Relaxed structures from a DFT study of O on Sb's site at the intrinsic stacking fault on (111) in InSb (F-43m)

They can include metastable forms, forms that only their symmetry keeps from distorting, and reference structures, such as a clean host or a free molecule. Many lattices were held, and may come from another functional. Learned potentials proposed many of the starting structures, and made any amorphous part.

A periodic cell with the fault and a point defect at one site (60 In, 1 O and 59 Sb atoms, charge +1), relaxed in r2SCAN:
120
Lattice="13.928 -8.0413 0 0 16.0826 0 0 0 18.9736" pbc="T T T"
In 11.639 -4.04 0.036
In 4.658 -0.009 0.027
In 2.324 4.034 0.027
In 6.937 4.001 0.036
In 13.918 8.032 0.026
In 2.324 12.094 0.035
Sb 6.972 -4.025 2.809
Sb 9.293 -0.006 2.809
Sb 11.604 4.016 2.808
Sb 0.003 8.045 2.808
Sb 4.645 8.046 2.809
Sb 9.283 8.036 2.808
Sb 11.653 -4.048 2.895
Sb 4.651 -0.005 2.876
Sb 2.324 4.026 2.875
Sb 6.924 3.994 2.895
Sb 13.925 8.036 2.875
Sb 2.324 12.11 2.895
In 6.986 -1.353 3.77
In 11.619 -1.34 3.769
In 9.286 2.669 3.768
In 13.925 2.685 3.768
In 2.324 6.721 3.77
In 6.957 6.702 3.768
In 11.591 6.688 3.769
In 4.652 10.727 3.769
In 9.291 10.711 3.769
In 2.324 -1.28 3.883
In 0.057 2.648 3.882
In 4.592 2.648 3.884
Sb 6.983 -1.351 6.609
Sb 11.62 -1.336 6.62
Sb 9.289 2.666 6.62
Sb 13.921 2.684 6.62
Sb 2.324 6.718 6.609
Sb 6.957 6.706 6.619
Sb 11.593 6.69 6.608
Sb 4.656 10.725 6.62
Sb 9.289 10.708 6.62
Sb 2.324 -1.274 6.779
Sb 0.062 2.644 6.78
Sb 4.588 2.645 6.78
In 4.667 -2.68 7.573
In 9.304 -2.691 7.553
In 6.976 1.319 7.574
In 11.611 1.338 7.592
In 9.273 5.35 7.552
In 0.016 5.376 7.573
In 4.633 5.377 7.574
In 13.91 5.362 7.573
In 2.325 9.398 7.553
In 6.968 9.38 7.592
In 11.602 9.361 7.573
In 2.325 1.338 8.05
Sb 11.756 -6.733 10.421
Sb 9.318 -2.699 10.407
Sb 4.599 -2.542 10.421
O 2.324 1.336 10.432
Sb 6.822 1.309 10.421
Sb 0.102 5.247 10.421
Sb 4.548 5.248 10.421
Sb 9.26 5.343 10.407
Sb 2.324 9.412 10.407
Sb 0.051 13.542 10.421
Sb 11.61 1.339 10.45
Sb 6.968 9.379 10.451
In 2.325 -0.913 11.227
In 0.375 2.463 11.228
In 4.276 2.464 11.228
In 9.372 -5.382 11.378
In 6.998 -1.361 11.383
In 11.667 -1.407 11.378
In 9.204 2.661 11.379
In 6.909 6.634 11.379
In 2.324 6.735 11.383
In 11.578 6.68 11.383
In 0.029 10.802 11.378
In 4.618 10.801 11.378
Sb 2.325 -1.233 14.126
Sb 0.098 2.624 14.127
Sb 4.553 2.625 14.127
Sb 9.315 -5.375 14.228
Sb 6.999 -1.36 14.234
Sb 11.634 -1.358 14.228
Sb 9.263 2.666 14.229
Sb 2.325 6.735 14.235
Sb 6.944 6.683 14.229
Sb 11.579 6.681 14.235
Sb 0.006 10.749 14.228
Sb 4.644 10.748 14.228
In 11.66 -6.709 15.127
In 4.627 -2.637 15.127
In 6.919 1.332 15.127
In 0.033 5.32 15.127
In 4.617 5.32 15.128
In 0.024 13.446 15.126
In 9.322 -2.701 15.197
In 11.611 1.339 15.156
In 9.257 5.34 15.197
In 2.325 9.417 15.197
In 6.968 9.38 15.156
In 2.326 1.338 15.306
Sb 11.633 -6.697 17.991
Sb 4.628 -2.665 17.992
Sb 9.313 -2.697 18.042
Sb 6.943 1.344 17.992
Sb 11.609 1.338 17.998
Sb 0.009 5.335 17.992
Sb 4.639 5.335 17.992
Sb 9.263 5.345 18.042
Sb 2.324 9.408 18.042
Sb 6.967 9.38 17.999
Sb 0.02 13.417 17.991
Sb 2.324 1.338 18.117
In 6.957 -4.016 18.934
In 9.278 0.004 18.934
In 11.619 4.025 18.934
In 0.003 8.028 18.934
In 4.645 8.028 18.934
In 9.298 8.045 18.934

A periodic cell with the fault and a point defect at one site (60 In, 1 O and 59 Sb atoms, charge +1), relaxed in r2SCAN:
120
Lattice="13.928 -8.0413 0 0 16.0826 0 0 0 18.9736" pbc="T T T"
In 4.641 -0.008 0.034
In 2.314 4.024 0.034
In 6.97 4.025 0.034
Sb 11.594 -4.012 2.818
Sb 0.016 0.01 2.781
Sb 9.267 0.01 2.781
Sb 13.914 0.006 2.818
Sb 11.618 4.029 2.819
Sb 4.642 8.022 2.781
Sb 9.298 8.048 2.818
Sb 2.322 12.047 2.818
Sb 6.962 12.048 2.818
Sb 4.642 -0.01 2.861
Sb 2.312 4.026 2.861
Sb 6.972 4.026 2.861
In 9.285 -5.36 3.775
In 13.91 -5.364 3.758
In 6.975 -1.353 3.758
In 11.586 -1.328 3.752
In 4.642 2.681 3.768
In 9.302 2.677 3.758
In 2.315 6.718 3.758
In 6.969 6.719 3.758
In 11.626 6.713 3.752
In 0 10.722 3.775
In 4.642 10.699 3.752
In 2.309 14.729 3.758
Sb 9.284 -5.36 6.623
Sb 13.909 -5.358 6.601
Sb 6.97 -1.356 6.601
Sb 11.587 -1.33 6.604
Sb 4.641 2.681 6.619
Sb 9.302 2.683 6.601
Sb 2.309 6.715 6.601
Sb 6.973 6.716 6.601
Sb 11.623 6.712 6.604
Sb -0.001 10.722 6.623
Sb 4.641 10.701 6.604
Sb 2.313 14.726 6.601
In 13.915 -2.673 7.529
In 2.303 1.33 7.518
In 6.981 1.33 7.519
In 4.642 5.382 7.519
In 9.296 5.368 7.529
In 4.642 13.389 7.53
In 11.603 -6.698 7.58
In 9.284 -2.683 7.58
In 11.609 1.343 7.58
In 2.317 9.383 7.58
In 6.966 9.384 7.58
In -0.001 13.399 7.58
Sb 11.616 -6.688 10.439
Sb 9.268 -2.678 10.439
Sb 13.897 -2.663 10.389
Sb 2.241 1.295 10.397
Sb 7.042 1.294 10.398
Sb 11.596 1.354 10.439
Sb 9.314 5.378 10.389
Sb 4.641 5.453 10.398
Sb 2.314 9.366 10.439
Sb 6.97 9.367 10.439
Sb 0.016 13.405 10.439
Sb 4.641 13.368 10.389
In 4.641 2.68 10.766
In 9.284 -5.361 11.392
In 13.911 -5.308 11.402
In 6.924 -1.38 11.403
In 11.585 -1.329 11.381
In 9.299 2.733 11.402
In 13.926 2.68 11.392
In 2.266 6.688 11.403
In 7.015 6.688 11.402
In 11.625 6.713 11.38
In 4.641 10.698 11.381
In 2.358 14.703 11.402
Sb 9.285 -5.361 14.246
Sb 11.582 -1.326 14.231
Sb 2.424 -1.177 14.246
Sb 6.86 -1.178 14.246
Sb 0.192 2.689 14.246
Sb 9.093 2.69 14.246
Sb 2.409 6.53 14.246
Sb 6.875 6.53 14.246
Sb 11.63 6.715 14.23
Sb -0.001 10.723 14.246
Sb 4.642 10.695 14.231
O 4.643 2.68 14.84
In 11.701 -6.667 15.16
In 13.914 -2.672 15.17
In 9.209 -2.615 15.16
In 11.512 1.374 15.159
In 2.739 1.582 15.186
In 6.547 1.582 15.187
In 4.643 4.879 15.186
In 9.299 5.37 15.17
In 2.339 9.284 15.159
In 6.946 9.283 15.159
In 4.642 13.387 15.17
In 0.076 13.468 15.16
Sb 11.616 -6.686 18
Sb 4.642 -2.676 18.015
Sb 9.266 -2.679 18
Sb 2.374 1.371 18.011
Sb 6.909 1.371 18.013
Sb 11.596 1.355 18
Sb 4.642 5.298 18.012
Sb 0.003 5.359 18.015
Sb 9.281 5.359 18.015
Sb 2.312 9.365 18
Sb 6.971 9.365 18
Sb 0.017 13.403 18
In 0.019 0.011 18.901
In 9.265 0.012 18.901
In 4.642 8.019 18.901
In 11.602 -4.006 18.95
In 13.913 -0.003 18.95
In 11.61 4.035 18.95
In 9.299 8.038 18.95
In 2.331 12.051 18.95
In 6.953 12.052 18.95

A periodic cell with the fault and a point defect at one site (60 In, 1 O and 59 Sb atoms, charge +1), relaxed in r2SCAN:
120
Lattice="13.928 -8.0413 0 0 16.0826 0 0 0 18.9736" pbc="T T T"
In 11.571 -4.024 0.012
In 13.894 -0.006 0.014
In 6.93 4.001 0.004
In 11.566 4.004 0.015
In 9.25 8.015 0.015
In 13.862 8.004 0.02
In 2.3 12.033 0.012
In 6.942 12.037 0.014
Sb 4.635 -0.001 2.826
Sb 9.232 0.008 2.758
Sb 2.316 4.016 2.826
Sb 6.952 4.014 2.841
Sb 4.623 7.992 2.759
Sb 11.602 -4.027 2.853
Sb 13.918 -0.008 2.852
Sb 11.584 4.005 2.854
Sb 9.259 8.031 2.854
Sb 13.912 8.033 2.856
Sb 2.313 12.063 2.853
Sb 6.951 12.058 2.852
In 11.561 -1.325 3.739
In 4.632 10.676 3.739
In 2.318 -1.329 3.807
In 6.953 -1.334 3.796
In 0.007 2.673 3.808
In 4.633 2.675 3.774
In 9.261 2.656 3.791
In 13.918 2.677 3.785
In 2.321 6.69 3.797
In 6.93 6.693 3.791
In 11.585 6.689 3.784
In 9.276 10.716 3.785
Sb 9.287 -5.355 6.626
Sb 6.955 -1.316 6.649
Sb 11.588 -1.333 6.592
Sb 4.64 2.679 6.629
Sb 9.265 2.666 6.642
Sb 2.337 6.682 6.65
Sb 6.94 6.692 6.642
Sb 11.612 6.705 6.622
Sb 0.005 10.722 6.626
Sb 4.639 10.703 6.592
Sb 2.324 -1.297 6.669
Sb 0.038 2.663 6.669
In 9.288 5.363 7.542
In 11.611 -6.695 7.568
In 9.278 -2.671 7.569
In 13.91 -2.676 7.551
In 11.607 1.341 7.56
In 6.932 1.366 7.643
In 4.648 5.321 7.644
In 2.325 9.372 7.569
In 6.964 9.383 7.56
In 0.006 13.405 7.568
In 4.637 13.386 7.55
In 2.378 1.374 7.724
Sb 11.624 -6.701 10.426
Sb 9.289 -2.662 10.427
Sb 13.92 -2.683 10.413
Sb 11.644 1.346 10.414
Sb 9.301 5.37 10.394
Sb 2.339 9.376 10.427
Sb 6.987 9.411 10.414
Sb 0.008 13.419 10.426
Sb 4.636 13.398 10.412
Sb 6.976 1.36 10.533
Sb 4.665 5.362 10.533
Sb 2.494 1.441 10.641
In 2.325 -1.307 11.346
In 0.031 2.668 11.346
In 9.307 -5.341 11.374
In 6.951 -1.358 11.384
In 11.612 -1.329 11.374
In 9.341 2.701 11.357
In 2.299 6.699 11.384
In 7.009 6.74 11.357
In 11.607 6.702 11.372
In 0.027 10.732 11.373
In 4.654 10.722 11.374
In 4.85 2.8 11.82
O 5.192 2.998 14.003
Sb 13.838 -5.309 14.209
Sb 11.587 -1.353 14.229
Sb 6.866 -1.165 14.226
Sb 13.924 2.592 14.23
Sb 9.264 2.729 14.202
Sb 2.425 6.529 14.226
Sb 6.995 6.659 14.202
Sb 11.634 6.717 14.231
Sb 4.621 10.712 14.229
Sb 9.207 10.763 14.23
Sb 2.32 14.64 14.21
In 6.713 1.675 14.933
In 4.807 4.976 14.934
In 4.679 -2.694 15.213
In 9.202 -2.6 15.175
In 11.552 1.318 15.187
In 13.901 5.278 15.198
In 0.006 5.4 15.213
In 9.327 5.385 15.187
In 2.35 9.27 15.176
In 6.917 9.346 15.188
In 11.521 9.4 15.198
In 1.833 1.059 15.354
Sb 6.854 1.401 17.842
Sb 4.64 5.236 17.843
Sb 9.242 -2.685 18.016
Sb 13.893 -2.685 18.043
Sb 11.567 1.33 18.025
Sb 9.256 5.345 18.029
Sb 13.9 5.326 18.039
Sb 2.295 9.347 18.016
Sb 6.935 9.353 18.025
Sb 11.562 9.376 18.039
Sb 4.621 13.375 18.042
Sb 2.29 1.323 18.097
In 9.184 0.028 18.863
In 4.616 7.941 18.863
In 4.657 -0.023 18.953
In 2.308 4.045 18.954

A periodic cell with the fault and a point defect at one site (60 In, 1 O and 59 Sb atoms, charge +1), relaxed in r2SCAN:
120
Lattice="13.928 -8.0413 0 0 16.0826 0 0 0 18.9736" pbc="T T T"
In 11.636 -4.03 0.015
In 9.338 -0.03 0.021
In 2.343 4.007 0.004
In 11.63 4.023 0.012
In 0.023 8.021 0.015
In 9.307 8.042 0.014
In 2.332 12.043 0.014
In 6.973 12.04 0.012
Sb 0.041 0.014 2.76
Sb 4.638 0.005 2.827
Sb 2.321 4.02 2.841
Sb 6.957 4.022 2.826
Sb 4.651 7.998 2.76
Sb 6.96 -4.014 2.853
Sb 11.617 -4.031 2.854
Sb 9.29 -0.003 2.857
Sb 11.599 4.02 2.853
Sb 0.014 8.037 2.854
Sb 9.283 8.039 2.852
Sb 2.322 12.064 2.852
In 11.64 6.721 3.74
In 4.642 10.683 3.74
In 9.284 -5.358 3.785
In 2.321 -1.328 3.797
In 6.956 -1.323 3.808
In 11.618 -1.347 3.784
In 0.013 2.662 3.791
In 4.641 2.681 3.775
In 9.267 2.679 3.807
In 13.925 2.68 3.785
In 2.344 6.699 3.791
In 6.954 6.695 3.798
Sb 11.589 -1.331 6.622
Sb 0.008 2.672 6.642
Sb 4.634 2.685 6.63
Sb 13.914 2.691 6.626
Sb 2.332 6.697 6.642
Sb 11.613 6.714 6.593
Sb 4.635 10.709 6.593
Sb 9.269 10.728 6.626
Sb 2.319 -1.31 6.65
Sb 6.949 -1.292 6.669
Sb 9.236 2.668 6.669
Sb 6.936 6.688 6.651
In 13.914 -2.672 7.544
In 11.595 -6.695 7.559
In 9.268 -2.673 7.569
In 2.342 1.372 7.644
In 11.591 1.351 7.569
In 4.626 5.327 7.644
In 9.292 5.371 7.552
In 13.925 5.375 7.57
In 2.31 9.389 7.559
In 6.95 9.377 7.57
In 4.637 13.392 7.552
In 6.897 1.379 7.724
Sb 4.638 -2.678 10.414
Sb 9.265 -2.658 10.426
Sb 13.901 -2.665 10.394
Sb 11.576 1.346 10.426
Sb 9.28 5.364 10.414
Sb 13.912 5.385 10.428
Sb 2.286 9.418 10.413
Sb 6.934 9.382 10.428
Sb 11.557 9.393 10.413
Sb 2.297 1.366 10.533
Sb 4.608 5.368 10.534
Sb 6.777 1.447 10.641
In 6.947 -1.3 11.346
In 9.24 2.673 11.346
In 13.859 -5.335 11.357
In 11.593 -1.333 11.373
In 13.892 2.706 11.374
In 2.263 6.747 11.357
In 6.973 6.706 11.385
In 11.588 6.718 11.374
In 4.617 10.728 11.374
In 9.244 10.738 11.374
In 2.321 14.731 11.385
In 4.42 2.807 11.821
O 4.075 3.009 14.002
Sb 6.953 -1.437 14.21
Sb 11.566 -1.317 14.232
Sb 2.406 -1.157 14.227
Sb 0.007 2.735 14.202
Sb 9.362 2.739 14.21
Sb 6.848 6.536 14.227
Sb 2.277 6.668 14.202
Sb 11.613 6.694 14.229
Sb 9.277 10.64 14.231
Sb 4.652 10.719 14.229
Sb 0.065 10.771 14.23
In 2.558 1.682 14.933
In 4.465 4.986 14.933
In 11.648 -6.717 15.188
In 9.3 -2.757 15.199
In 13.873 -2.649 15.186
In 11.68 1.367 15.198
In 9.267 5.406 15.214
In 6.923 9.276 15.176
In 2.355 9.354 15.188
In 4.594 13.396 15.213
In 0.071 13.491 15.176
In 7.444 1.062 15.356
Sb 2.417 1.407 17.843
Sb 4.632 5.243 17.843
Sb 11.633 -6.705 18.026
Sb 9.3 -2.708 18.039
Sb 11.638 1.34 18.039
Sb 0.017 5.351 18.028
Sb 9.308 5.363 18.043
Sb 2.337 9.36 18.026
Sb 6.977 9.353 18.017
Sb 0.031 13.404 18.017
Sb 4.652 13.382 18.043
Sb 6.982 1.33 18.098
In 0.089 0.034 18.865
In 4.657 7.947 18.865
In 4.615 -0.016 18.954
In 6.964 4.053 18.954

A periodic cell with the fault and a point defect at one site (60 In, 1 O and 59 Sb atoms, charge +1), relaxed in r2SCAN:
120
Lattice="13.928 -8.0413 0 0 16.0826 0 0 0 18.9736" pbc="T T T"
Sb 6.969 -4.01 2.841
Sb 11.613 -4.03 2.842
Sb 4.642 -0.075 2.792
Sb 9.299 -0.008 2.816
Sb 11.6 4.011 2.841
Sb 2.255 4.059 2.791
Sb 7.029 4.059 2.791
Sb 0.011 8.041 2.842
Sb 9.274 8.041 2.841
Sb 13.913 8.033 2.816
Sb 4.642 8.058 2.816
Sb 2.316 12.072 2.841
In 4.643 2.681 3.226
In 9.285 -5.36 3.797
In 13.918 -5.392 3.8
In 6.996 -1.333 3.801
In 11.616 -1.346 3.772
In 9.295 2.65 3.8
In 2.343 6.726 3.801
In 6.942 6.726 3.8
In 11.597 6.695 3.771
In 0 10.722 3.797
In 4.643 10.734 3.772
In 2.289 14.75 3.8
Sb 9.286 -5.361 6.641
Sb 11.576 -1.323 6.609
Sb 2.423 -1.173 6.635
Sb 6.862 -1.173 6.635
Sb 0.196 2.685 6.636
Sb 9.087 2.686 6.635
Sb 13.927 2.681 6.641
Sb 2.414 6.53 6.636
Sb 6.871 6.528 6.635
Sb 11.636 6.718 6.608
Sb 4.642 10.687 6.609
O 4.639 2.684 7.238
In 13.909 -2.669 7.539
In 9.305 5.372 7.54
In 4.643 13.38 7.539
In 11.706 -6.669 7.555
In 9.208 -2.611 7.555
In 11.506 1.373 7.554
In 2.741 1.582 7.6
In 6.541 1.584 7.597
In 4.643 4.878 7.601
In 2.343 9.281 7.555
In 6.942 9.28 7.554
In 0.077 13.473 7.555
Sb 11.622 -6.694 10.406
Sb 9.269 -2.67 10.406
Sb 13.912 -2.672 10.396
Sb 11.588 1.347 10.406
Sb 2.379 1.374 10.435
Sb 6.903 1.374 10.433
Sb 4.642 5.292 10.436
Sb 9.3 5.37 10.396
Sb 2.322 9.363 10.406
Sb 6.961 9.362 10.406
Sb 0.014 13.412 10.406
Sb 4.642 13.384 10.396
In 2.338 -1.336 11.346
In 6.944 -1.335 11.345
In 0.012 2.693 11.346
In 9.269 2.693 11.345
In 13.926 2.679 11.341
In 2.315 6.683 11.346
In 6.967 6.682 11.346
In 9.283 10.721 11.341
In 11.593 -1.334 11.36
In 11.617 6.707 11.36
In 4.641 10.708 11.36
In 4.641 2.679 11.525
Sb 9.286 -5.36 14.2
Sb 2.322 -1.339 14.206
Sb 6.964 -1.338 14.206
Sb 11.605 -1.338 14.215
Sb 0.002 2.68 14.207
Sb 9.284 2.68 14.206
Sb 2.323 6.701 14.207
Sb 6.963 6.701 14.207
Sb 11.609 6.703 14.215
Sb 0 10.722 14.2
Sb 4.643 10.72 14.215
Sb 4.643 2.681 14.338
In 11.605 -6.698 15.156
In 4.643 -2.679 15.152
In 9.285 -2.683 15.155
In 2.3 1.328 15.178
In 6.987 1.328 15.178
In 11.61 1.344 15.155
In 0.001 5.361 15.152
In 4.643 5.387 15.179
In 9.286 5.361 15.152
In 2.318 9.383 15.155
In 6.969 9.383 15.156
In 0.002 13.399 15.155
Sb 9.293 -2.687 18.006
Sb 13.909 -2.67 18.001
Sb 2.303 1.33 18.016
Sb 6.982 1.33 18.016
Sb 11.616 1.337 18.006
Sb 4.642 5.382 18.016
Sb 9.304 5.372 18
Sb 13.92 5.354 18.006
Sb 2.319 9.392 18.006
Sb 6.966 9.392 18.006
Sb 11.597 9.378 18.006
Sb 4.642 13.381 18.001
In 4.643 -0.011 18.899
In 2.311 4.027 18.899
In 6.975 4.027 18.898
In 6.974 -4.013 18.967
In 11.608 -4.033 18.967
In 9.303 -0.01 18.951
In 11.605 4.008 18.967
In 0.012 8.047 18.967
In 9.274 8.047 18.967
In 13.91 8.031 18.951
In 4.643 8.063 18.951
In 2.311 12.07 18.967

A periodic cell with the fault and a point defect at one site (60 In, 1 O and 59 Sb atoms, charge +1), relaxed in r2SCAN:
120
Lattice="13.928 -8.0413 0 0 16.0826 0 0 0 18.9736" pbc="T T T"
In 9.293 -0.004 0.001
In 6.942 4.009 0.029
In 4.642 8.051 0
In 4.647 0.068 0.112
In 2.382 3.992 0.112
Sb 6.982 -4.019 2.827
Sb 11.634 -4.006 2.827
Sb 9.281 0.003 2.84
Sb 11.649 4.029 2.815
Sb 4.643 8.037 2.84
Sb 13.926 8.04 2.82
Sb 0.011 8.056 2.828
Sb 9.313 8.074 2.815
Sb 2.347 12.079 2.827
Sb 6.997 4.04 2.891
Sb 4.669 0.133 3.003
Sb 2.45 3.977 3.004
In 2.335 -1.31 3.74
In 0.033 2.678 3.74
In 9.31 -5.338 3.786
In 6.958 -1.349 3.785
In 11.615 -1.323 3.762
In 9.338 2.696 3.752
In 2.31 6.701 3.785
In 7.004 6.74 3.752
In 11.608 6.702 3.769
In 0.031 10.733 3.786
In 4.661 10.721 3.761
In 4.814 2.78 4.231
O 5.167 2.982 6.417
Sb 13.843 -5.328 6.594
Sb 11.592 -1.36 6.607
Sb 6.872 -1.169 6.618
Sb 13.925 2.589 6.633
Sb 9.256 2.714 6.585
Sb 2.424 6.536 6.619
Sb 6.978 6.66 6.585
Sb 11.629 6.715 6.614
Sb 4.618 10.72 6.606
Sb 9.205 10.765 6.633
Sb 2.307 14.653 6.594
In 6.705 1.667 7.333
In 4.796 4.972 7.333
In 9.317 5.379 7.548
In 4.664 -2.686 7.593
In 9.211 -2.591 7.58
In 11.547 1.305 7.581
In 13.897 5.281 7.592
In 0.006 5.382 7.594
In 2.362 9.272 7.58
In 6.903 9.348 7.581
In 11.522 9.395 7.592
In 1.847 1.067 7.767
Sb 6.864 1.382 10.251
Sb 4.629 5.254 10.251
Sb 9.248 -2.678 10.431
Sb 13.897 -2.69 10.437
Sb 11.552 1.323 10.43
Sb 13.897 5.332 10.442
Sb 9.275 5.356 10.4
Sb 2.304 9.35 10.431
Sb 6.921 9.344 10.43
Sb 11.565 9.37 10.442
Sb 4.618 13.381 10.436
Sb 2.291 1.324 10.52
In 6.924 -1.296 11.315
In 9.201 2.668 11.318
In 2.34 6.645 11.315
In 6.911 6.635 11.317
In 13.869 -5.358 11.41
In 11.576 -1.351 11.401
In 13.891 2.641 11.376
In 4.656 2.689 11.429
In 11.579 6.686 11.399
In 4.618 10.702 11.401
In 9.232 10.711 11.376
In 2.294 14.691 11.41
Sb 6.952 -1.317 14.191
Sb 9.249 2.663 14.192
Sb 13.912 2.66 14.228
Sb 2.335 6.68 14.191
Sb 6.93 6.679 14.191
Sb 11.578 6.686 14.25
Sb 9.259 10.719 14.228
Sb 13.908 -5.366 14.261
Sb 11.619 -1.363 14.256
Sb 4.619 2.668 14.268
Sb 4.628 10.745 14.256
Sb 2.306 14.73 14.261
In 9.267 -2.675 15.16
In 4.651 -2.648 15.217
In 2.298 1.328 15.206
In 6.951 1.335 15.2
In 11.578 1.332 15.16
In 9.244 5.338 15.17
In 13.907 5.341 15.177
In 0.032 5.353 15.217
In 4.631 5.354 15.2
In 2.316 9.364 15.16
In 6.941 9.362 15.159
In 11.578 9.375 15.177
Sb 11.603 -6.697 18.016
Sb 9.287 -2.677 18.008
Sb 6.965 1.339 18.048
Sb 11.603 1.336 18.008
Sb 9.264 5.349 18.031
Sb 4.641 5.363 18.048
Sb 2.325 9.382 18.008
Sb 6.958 9.381 18.008
Sb 0.001 13.398 18.016
Sb 4.653 -2.623 18.08
Sb 2.327 1.344 18.058
Sb 0.054 5.342 18.08
In 11.606 4.018 18.946
In 9.282 8.043 18.946
In 6.97 -4.018 18.957
In 11.615 -4.013 18.953
In 0.005 8.046 18.957
In 13.922 8.039 18.953
In 2.331 12.066 18.953

A periodic cell with the fault and a point defect at one site (60 In, 1 O and 59 Sb atoms, charge +1), relaxed in r2SCAN:
120
Lattice="13.928 -8.0413 0 0 16.0826 0 0 0 18.9736" pbc="T T T"
In 2.333 4.015 0.027
In 13.91 8.043 0.001
In 4.632 8.057 0.001
In 4.628 0.074 0.113
In 6.893 3.998 0.111
Sb 13.921 -8.032 2.84
Sb 6.927 -3.996 2.827
Sb 11.554 -4.006 2.816
Sb 9.276 0.006 2.82
Sb 13.889 0.038 2.817
Sb 11.568 4.041 2.827
Sb 4.632 8.044 2.84
Sb 9.264 8.063 2.828
Sb 2.292 12.071 2.829
Sb 2.277 4.046 2.89
Sb 4.605 0.141 3.004
Sb 6.828 3.986 3.002
In 6.939 -1.303 3.741
In 9.242 2.685 3.74
In 13.865 -5.339 3.753
In 11.594 -1.332 3.77
In 13.893 2.709 3.786
In 2.272 6.746 3.753
In 6.964 6.709 3.786
In 11.588 6.723 3.761
In 4.614 10.728 3.762
In 9.244 10.74 3.786
In 2.316 14.741 3.786
In 4.464 2.789 4.228
O 4.114 2.985 6.415
Sb 6.967 -1.423 6.594
Sb 11.571 -1.32 6.614
Sb 2.402 -1.161 6.62
Sb 0.019 2.718 6.586
Sb 9.358 2.72 6.594
Sb 6.85 6.542 6.62
Sb 2.298 6.665 6.586
Sb 11.609 6.686 6.606
Sb 9.277 10.636 6.633
Sb 4.656 10.727 6.606
Sb 0.07 10.772 6.633
In 2.573 1.676 7.336
In 4.48 4.975 7.334
In 13.885 -2.656 7.546
In 9.305 -2.755 7.593
In 11.681 1.361 7.593
In 9.268 5.388 7.594
In 6.912 9.278 7.581
In 2.372 9.355 7.581
In 11.655 9.351 7.582
In 4.61 13.404 7.594
In 0.064 13.5 7.581
In 7.425 1.074 7.767
Sb 2.407 1.388 10.253
Sb 4.643 5.26 10.252
Sb 11.648 -6.713 10.431
Sb 9.303 -2.703 10.443
Sb 13.924 -2.679 10.399
Sb 11.634 1.335 10.443
Sb 9.303 5.357 10.437
Sb 2.351 9.35 10.431
Sb 6.967 9.356 10.431
Sb 0.023 13.41 10.432
Sb 4.654 13.386 10.436
Sb 6.978 1.331 10.52
In 2.347 -1.291 11.315
In 0.069 2.675 11.317
In 2.359 6.641 11.317
In 6.931 6.651 11.315
In 6.976 -1.385 11.41
In 11.62 -1.35 11.4
In 4.614 2.694 11.431
In 9.329 2.689 11.41
In 11.623 6.697 11.403
In 0.038 10.716 11.377
In 4.653 10.707 11.403
In 9.308 10.689 11.377
Sb 2.322 -1.311 14.191
Sb 0.025 2.669 14.191
Sb 2.344 6.685 14.191
Sb 6.939 6.687 14.191
Sb 0.016 10.724 14.229
Sb 9.291 10.707 14.229
Sb 11.624 -1.35 14.25
Sb 6.968 -1.347 14.261
Sb 4.655 2.674 14.269
Sb 9.294 2.681 14.261
Sb 11.583 6.684 14.258
Sb 4.646 10.751 14.258
In 11.626 -6.704 15.161
In 9.297 -2.695 15.177
In 4.624 -2.642 15.218
In 2.324 1.34 15.2
In 6.977 1.333 15.206
In 11.625 1.339 15.177
In 0.032 5.343 15.171
In 4.645 5.36 15.199
In 9.242 5.359 15.217
In 2.334 9.368 15.161
In 6.96 9.369 15.161
In 0.009 13.413 15.16
Sb 9.273 -2.678 18.017
Sb 2.309 1.345 18.048
Sb 11.599 1.35 18.016
Sb 0.01 5.355 18.031
Sb 4.633 5.37 18.048
Sb 13.915 5.37 18.008
Sb 2.316 9.387 18.009
Sb 6.949 9.388 18.008
Sb 11.599 9.384 18.009
Sb 4.621 -2.616 18.081
Sb 6.947 1.35 18.059
Sb 9.22 5.348 18.08
In 11.596 -4.017 18.947
In 13.92 0.008 18.948
In 6.944 -4.01 18.953
In 9.281 0.003 18.953
In 11.588 4.034 18.953
In 9.269 8.052 18.958
In 2.305 12.071 18.958
